First-principles data

| Compound | Symmetry | System | Method | Result | experiment |
|---|---|---|---|---|---|
| L11 PtCu | - | - | r²SCAN | ΔHf -0.18 eV per atom | - |
| Ag1 N2 Na1 O4 | #12 | - | HSE06 | calculated minimum direct band gap 3.38 eV | - |
| Hf2 Hg1 O6 Sr1 | #44 | - | r²SCAN+rVV10 | total magnetic moment per atom 0.00 μ_B/atom | - |
| inverse spinel NiCo₂O₄ | #74 | - | HSE06 | max. atomic moment 2.48 Bohr magnetons; magnetic polarization J 0.35 T | NiCo2O4 (spinel, Fd-3m): saturation moment per atom = 0.214 μB |
| Ag1 Al3 S5 | #8 | - | r²SCANh | ΔHf -1.07 eV per atom | - |
| Cl1 Lu1 O1 | #129 | - | r²SCAN+D4 | mass density 7.86 g cm⁻³ | - |
| SrCa5Sn3 | Imm2 | - | r²SCAN | atomic volume 37.0 Å³/atom | - |
| Cs2MgPb | Cmcm | - | r²SCAN | atomic volume 49.1 Å³/atom | - |
| Lu2 S3 | #62 | - | PBE | total magnetic moment per atom 0.00 μ_B/atom | - |
| Ni2 Sb2 Sc1 V1 | #160 | - | r²SCAN | total magnetic moment per atom 0.00 μ_B/atom | - |
| Au1 Br6 Cs2 In1 | #225 | - | r²SCAN | atomic volume 33.8 Å³/atom | - |
| Co4 Li1 Zr1 | #216 | - | PBE | calculated band gap 0.00 eV | - |
| Ba2Co2O5 | Ima2 | - | r²SCAN+U | total magnetic moment per atom 0.11 μ_B/atom | - |
| Ba1 Ni2 Sb2 | #12 | - | r²SCAN | atomic volume 23.2 Å³/atom | - |
| Ga1 H1 Mn3 | #99 | - | r²SCAN | mass density 6.97 g cm⁻³; E_hull (compound itself excluded from the hull) -38 meV/atom; cohesion energy 3.14 eV per atom; electronic density of states at the Fermi level N(EF) 0.46 per eV per atom | - |
| As1 Ni1 Se1 | #198 | - | PBEsol with the coupling to phonons | Sommerfeld coefficient 4.26 mJ/(mol K²) | - |
| Au1 K3 N6 | #164 | gap: HSE06, wavelength: 589, thickness: 500 | an independent-particle absorption spectrum (r²SCAN+rVV10, shifted to HSE06's gap) | constringence 6.8 | - |
| Cs1 Cu1 Te4 Y2 | #63 | - | r²SCAN | mass density 5.49 g cm⁻³; E_hull (compound itself excluded from the hull) 28 meV/atom; cohesion energy 4.10 eV per atom | - |
| Cu1 Mg1 Y1 | #189 | - | PBE | calculated band gap 0.00 eV | - |
| Br2 S2 | #41 | - | HSE06 | calculated minimum direct band gap 3.08 eV | - |
| In2 Li1 Mg2 Pt1 | #22 | - | PBE | calculated band gap 0.00 eV | - |
| La2 S4 Sn1 | #122 | - | HSE06 | calculated minimum direct band gap 2.65 eV | - |
| As1 Li1 Se1 | #11 | - | r²SCAN | total magnetic moment per atom 0.00 μ_B/atom | - |
| H3 Li1 O6 Pt2 | #8 | - | r²SCAN+D4 | atomic volume 9.2 Å³/atom | - |